Simulation summary

the gas-phase ligand exchange In(CH3)Cl2 + Al(CH3)3 → In(CH3)2Cl + Al(CH3)2Cl was studied in ωB97M-V//ωB97X-D3(BJ) (remark: not checked against measurements), where its reaction enthalpy ΔHr (298 K) equals -44.1 kJ/mol, its reaction Gibbs energy ΔrG at 100 °C and 1 bar equals -46.5 kJ/mol, its reaction Gibbs energy ΔrG at 200 °C and 1 bar equals -47.2 kJ/mol, its reaction Gibbs energy ΔrG at 300 °C and 1 bar equals -48.0 kJ/mol and its reaction Gibbs energy ΔrG at 400 °C and 1 bar equals -48.7 kJ/mol. Within ωB97M(2)//PBE0-D3(BJ), the gas-phase reaction IrCl3 → IrCl2 + Cl (remark: not checked against measurements; spin-orbit coupling is treated only roughly) is found to have a heat of reaction, ΔH, at 298 K of 246.0 kJ/mol.